Simulation summary

compound & space group & system & functional & remark & result \\
\hline
MgSc$_2$N$_2$F$_2$ & No. 216 & - & r2SCAN & - & calculated band gap 2.66 eV \\
VNbO4 & Cmmm & -1% biaxial strain in the (100) plane & MACE-MPA-0 (machine-learned potential) & - & volume 11.5 Å³/atom \\
Ga$_2$CS & No. 160 & - & PET-MAD-S 1.6 (machine-learned potential) & - & energy of formation -0.19 eV/atom \\
MgCd$_5$Se$_3$Te$_3$ & No. 156 & -1% uniaxial strain along [0001] & HSE06@PBE & - & calculated band gap 1.09 eV \\
tantalum vanadium carbide Ta$_2$VC$_3$ & No. 139 & -0.75% biaxial strain in the (001) plane & PBE & - & volume 10.4 Å³/atom \\
Be$_3$CS & No. 156 & -3.6% biaxial strain in the (0001) plane & PBE+D3(BJ) & without LO-TO splitting & top optical phonon 780 cm-1 \\
AuBiAsBr & R3m & -0.8% uniaxial strain along [1-100] & PBE+D3(BJ) & - & lattice constant c 19.98 Å; density 8.628 g/cm³; mean distance to the nearest neighbour 2.806 Å; shortest distance from Bi to its first shell of neighbours 2.930 Å; longest distance from Bi to its first shell of neighbours 3.289 Å; mean transverse strain 0.338 % \\
barium tin zirconium oxide BaSnZr$_2$O$_6$ & No. 25 & - & PBE & - & density 5.869 g/cm³; mean distance to the nearest neighbour 2.172 Å; lattice constant a 4.205 Å; lattice constant b 8.409 Å; lattice constant c 4.277 Å; mean distance from the Sn site to its 4 nearest neighbours 2.399 Å \\
titanium tin oxide Ti$_3$SnO$_8$ & No. 12 & - & PBE & - & calculated band gap 1.75 eV \\
GaBP2 & R3m & +0.8% biaxial strain in the (0001) plane & PBE & - & volume 16.3 Å³/atom \\
ScGe2NbO8 & I-4 & -1% uniaxial strain along [001] & PBEsol & doubtful & mean electron mass 2.02 m_e \\
Sn2Mo2S7Se & P3m1 & - & PBE+D3(BJ) & - & lattice constant a 3.368 Å; lattice constant c 24.13 Å; density 5.133 g/cm³; mean distance to the nearest neighbour 2.515 Å; shortest distance from Mo to its first shell of neighbours 2.454 Å; longest distance from Mo to its first shell of neighbours 2.456 Å \\
GeTi3O8 & P312 & - & PET-OMat-S+D3(BJ) (machine-learned potential) & - & volume 22.1 Å³/atom \\
titanium palladium nickel silicide Ti$_3$Pd$_4$NiSi$_8$ & No. 6 & -1.5% uniaxial strain along [100] & LAK & - & density of states within about 0.4 eV of the Fermi level 0.377 states/eV per atom \\
Zr3TiN4 & Pmmm & -1.6% biaxial strain in the (010) plane & PBE & - & volume 11.3 Å³/atom \\
thallium silver iodide TlAg$_2$I$_3$ & No. 63 & on the lattice of CsAg2I3 & SevenNet-0 (machine-learned potential) & without LO-TO splitting & top optical phonon 135 cm-1 \\
ruthenium platinum nickel silicide RuPt$_3$Ni$_4$Si$_8$ & No. 6 & - & PET-OMat-S (machine-learned potential) & - & bulk modulus 171 GPa \\
magnesium zinc oxide MgZn$_3$O$_4$ & No. 156 & -2.4% biaxial strain in the (11-20) plane & MACE-MPA-0 (machine-learned potential) & - & volume 12.1 Å³/atom \\
Zr$_2$SiAs & No. 31 & - & LDA & - & volume 17.5 Å³/atom \\
indium gallium antimonide InGaSb$_2$ & No. 156 & - & PBE & - & lattice constant a 4.531 Å; lattice constant c 7.479 Å; density 5.345 g/cm³; mean distance to the nearest neighbour 2.745 Å; shortest distance from In to its first shell of neighbours 2.822 Å; longest distance from In to its first shell of neighbours 2.873 Å \\
SnGe$_2$O$_6$ & No. 15 & +1% biaxial strain in the (001) plane & PET-MAD-S 1.6 (machine-learned potential) & without LO-TO splitting & top optical phonon 963 cm-1 \\
barium lead fluoride Ba$_3$PbF$_8$ & No. 221 & - & PBEsol+D3 & - & volume 18.3 Å³/atom \\
tin cadmium oxide SnCdO$_2$ & No. 8 & on the lattice of SnGeO2 & PBE0@PBE & - & calculated band gap 1.89 eV \\
SrHfO3 & P4/mbm & - & PBEsol & - & volume 13.5 Å³/atom \\